Calculated properties

Task: estimate the r2SCAN, from the optical spectrum result for Ag4Br in Cmcm.
Answer: ωp,intra 4.14 eV

Q: What does r2SCAN+rVV10, from the optical spectrum give for rhombohedral PtBi4Pb3Ba8O24 in R-3 (wavelength: 555, thickness: 200)?
A: The ωp,intra is 1.56 eV.

Task: estimate the r2SCAN, from the optical spectrum result for tetragonal Li6GeSbSeS in I4mm.
Answer: ωp,intra 5.12 eV

Task: estimate the r2SCAN, from the optical spectrum result for rhombohedral VGaNa4O4 in R-3m.
Answer: ωp,intra 3.11 eV

Task: estimate the r2SCAN, from the optical spectrum result for CaY2S3 in P-3m1.
Answer: ωp,intra 3.51 eV

Task: estimate the r2SCAN, from the optical spectrum result for orthorhombic Au3AgRb3 in Imm2.
Answer: ωp,intra 3.55 eV

Task: estimate the r2SCAN, from the optical spectrum result for orthorhombic Ag2Br in Cmcm.
Answer: ωp,intra 2.33 eV

Task: estimate the r2SCAN+rVV10, from the optical spectrum result for rhombohedral Bi7Ba3K4O21 in R3.
Answer: ωp,intra 3.46 eV

Q: What does r2SCAN, from the optical spectrum give for hexagonal GaMg6Ge2 in P-62m?
A: The ωp,intra is 4.26 eV.

Task: estimate the r2SCAN, from the optical spectrum result for La4Ta4W5O27 in P-3c1 (wavelength: 633, thickness: 10).
Answer: ωp,intra 3.50 eV

Q: What does r2SCAN, from the optical spectrum give for rhombohedral Ga4Zn2O7F in R3m?
A: The ωp,intra is 3.40 eV.

Task: estimate the r2SCAN, from the optical spectrum result for tetragonal Be5Cu5Pd2 in P4/nmm.
Answer: ωp,intra 7.90 eV

Task: estimate the r2SCAN, from the optical spectrum result for CaLuHf2N4 in R-3m (wavelength: 1240, thickness: 10).
Answer: ωp,intra 4.51 eV

Q: What does r2SCAN, from the optical spectrum give for CaN4 in I4/mmm (wavelength: 633, thickness: 10)?
A: The ωp,intra is 4.05 eV.

Task: estimate the r2SCAN, from the optical spectrum result for tetragonal In5Pd4Ni in P4/mmm.
Answer: ωp,intra 7.41 eV

Q: What does r2SCAN, from the optical spectrum give for Li2Ca6Sc4O11 in R-3m?
A: The ωp,intra is 2.26 eV.